Computed values

In the lab, RhSb (Pnma) shows a density of 10.27 g/cm³ (X-ray). Within r²SCAN+rVV10, MnP-type RhSb (spin polarisation off) is found to have a density of 10.14 g cm⁻³, a cohesive energy of the solid of 4.84 eV/atom and an electronic DOS g(E$_F$) of 0.359 per eV per atom.
VSr$_3$O$_5$ (space group P4/ncc) was studied in r²SCAN+U, where its density equals 4.67 g cm⁻³ and its signed distance to the hull of all other phases (positive above) equals 31 meV per atom.